Calculated properties

Task: estimate the r²SCAN+U result for Mn3Nb6O11 [P-3m1].
Answer: density 6.08 g/cm³ and energy above competing phases -39 meV/atom

Task: estimate the DFT-PBE result for L21 Co2VGa.
Answer: density 8.28 g/cm³, energy above competing phases -81 meV/atom, cohesive energy 4.82 eV/atom and states at Fermi level 0.41 per eV per atom